Within HSE06, Mg5Zn3Se8 [R3m] is found to have a calculated band gap E_g of 1.09 eV.